DFT results

Crystal	Symmetry	System	Functional	Remark	Result
AuCu6Mn	P-6m2, No. 187	point defect V_Cu⁰ (site 1 of 2), 24-atom host supercell, chemical potentials taken from the elemental phases	r2SCAN meta-GGA	not the ground state	energy of formation 0.90 eV
Ga3Mg10Zn3	P-62m, No. 189	point defect V_Zn⁰, 32-atom host supercell, chemical potentials taken from the elemental phases	DFT (PBEsol)	-	energy of formation 0.50 eV
Ge2LaMn6Sn4	P6/mmm, No. 191	-	MACE-MPA-0 (machine-learned potential)	-	formation energy from the elements -0.23 eV/atom
Br2ISc	C2/m, No. 12	2D sheet, layer count 2	HSE06+D3	-	E_vac − E_CBM 3.68 eV